LiBaAl3N4 (lithium barium aluminum nitride) in P-1 by HSE06 → calculated direct band gap 3.78 eV
La4ZrN5 (lanthanum zirconium nitride) in I4, He interstitial (He_i) by r2SCAN → binding energy of a single interstitial He atom -1.51 eV, volume occupied by a single inserted He atom 4.9 Å^3, change in total cell magnetisation on addition of one helium atom 0.00 μ_B
Ca2FeNbO6 (calcium iron niobium oxide) in P21/c by r2SCAN+U → rigidity modulus 93 GPa, elastic modulus (E) 237 GPa
orthorhombic triiron boride, (111) face by r2SCAN → electron work function 4.0 eV
O15 Sr4 Ta4 in Cm by r2SCAN+rVV10 → incompressibility 121 GPa
tin(II) phosphite in Cmce by r2SCAN → ΔHf -1.6 eV atom⁻¹
As4 Cd1 In4 Se1 in R3m, neutral Se vacancy (V_Se), Se-rich limit by r2SCAN+rVV10 → E_form 2.9 eV
NaCaMgZrCo3Si3 in P4/nmm by PBEsol → square-wire resistivity ρ (w = 8 nm, T = 300 K) 45.8 μΩ cm
hexagonal zinc metatitanate, (0001) face, on: cation by r2SCAN+U → E_ads(H2O) on a metal or metalloid ion -0.78 eV, E_ads(NH3) on a metal or metalloid ion -0.87 eV, E_ads(H2O) − E_ads(NH3) on a metal or metalloid ion 0.09 eV
RbTaNb2O8 (rubidium tantalum niobium oxide) in Cmmm by r2SCAN+rVV10 → mean atomic volume 13 Å^3/atom
intermetallic Co3Rh2Pd4 in I4/mmm by r2SCAN → magnetic moment 1.1 Bohr magnetons per atom
Ba2ZrNbO6 (barium zirconium niobium oxide) in R-3 by r2SCAN → rigidity modulus 42 GPa, elastic modulus (E) 113 GPa
La3CSb in Pnma, (001) surface by r2SCAN → surface energy σ 0.8 J m-2
Ca2As (calcium arsenide) in I4/mmm by r2SCAN+rVV10 → ΔHf -1.1 eV atom⁻¹
Ta3Co3Sb4 (tantalum cobalt antimonide) in I-43d, (310) face, non-spin-polarized by r2SCAN+rVV10 (remark: may be polar) → surface energy σ 1.6 J m-2
B1 Nb11 Si11 Ta1 in P1 by r2SCAN → ΔHf -0.6 eV atom⁻¹
intermetallic Pd5Pb in P6/mmm by r2SCAN → incompressibility 134 GPa
As4 Li3 O12 in C2/m by r2SCAN+rVV10 → mean atomic volume 10 Å^3/atom
Al2PuN3 in Cmc21 by r2SCAN → mean atomic volume 13 Å^3/atom
Mg2PtO4 (magnesium platinum oxide) in Imma by r2SCAN → calculated band-gap energy 1.5 eV
As1 Bi1 Cl3 Lu1 in P-3 by r2SCAN+rVV10 → mean atomic volume 30 Å^3/atom
Ni3PtN (nickel platinum nitride) in Pm-3m by r2SCAN → theoretical density 11.92 g/cm3, energy relative to the most stable decomposition products 42 meV atom⁻¹, cohesive energy 4.92 eV atom⁻¹, DOS(EF) 1.09 per eV per atom
Ga2TiS4 (gallium titanium sulfide) in P3m1 by HSE06 → ΔHf -1.0 eV atom⁻¹
intermetallic NiRh3 in Pm-3m, H interstitial (H_i) by r2SCAN → binding energy of a single interstitial H atom -0.16 eV, volume occupied by a single inserted H atom 2.1 Å^3, change in total cell magnetisation on addition of one hydrogen atom -0.32 μ_B, drop in the cell's total magnetization with one H atom added 0.32 μ_B